DFT results

r2SCAN run on monoclinic V₂Rh₃Pt₄ (space group C2/m) finished: electron occupation of the 3d subshell per vanadium atom = 3.8, E_F-referenced center of mass of the occupied V 3d partial DOS = -2.26 eV, electron occupation of the 4d subshell per rhodium atom = 8.2, E_F-referenced center of mass of the occupied Rh 4d partial DOS = -2.94 eV, electron occupation of the 5d subshell per platinum atom = 8.9, E_F-referenced center of mass of the occupied Pt 5d partial DOS = -4.03 eV